## BaGa2O4 in Fd-3m
DFT (PBEsol) results
ΔEf: -1.97 eV/atom

## NaMgBi in R-3m
DFT (PBEsol) results
single-crystal elastic constant C33: 47.17 GPa
single-crystal elastic constant C44: 15.60 GPa
ν (Hill average): 0.244
longitudinal sound velocity vl (polycrystalline): 3.240 km/s
vt (polycrystal): 1.886 km/s
Debye temperature derived from elastic moduli: 200.9 K

## Pt2In2Sn in P-3m1
LDA (VWN) results
density of electronic states g(E) within roughly 0.2 eV on either side of the Fermi level: 0.347 states/eV per atom

## Hf2TiS3 in P-62c
mBEEF results
mean atomic volume: 16.2 Å³/atom

## RbKCaPbO4 in P2/m
optB88-vdW results
directionally averaged hole effective mass (harmonic mean): 1.421 m0
mixing energy relative to K2CaPbO4 and Rb2CaPbO4 in the P2/m structure: 17.13 meV atom⁻¹

## Ru6ZnSi in P4/mmm
HSE06 hybrid DFT results
density of electronic states g(E) within roughly 0.2 eV on either side of the Fermi level: 0.706 states/eV per atom
VRH shear modulus G: 107.2 GPa
Hill Young's modulus EH: 286.5 GPa
single-crystal elastic constant C11: 409.5 GPa
single-crystal elastic constant C12: 259.0 GPa
single-crystal elastic constant C13: 219.5 GPa

## CsLi2Cl2I in P2_1/m
DFT (PBEsol) results
ΔEf: -1.76 eV/atom

## In2TaNbO8 in P2
DFT (PBEsol) results
directionally averaged hole effective mass (harmonic mean): 1.974 m0
VRH shear modulus G: 67.69 GPa
Hill Young's modulus EH: 180.1 GPa
maximum zone-centre phonon frequency ω_max of the modelled cell: 796.1 1/cm
mixing energy relative to InTaO4 and InNbO4 in the P2/c structure: -0.053 meV atom⁻¹
ν (Hill average): 0.331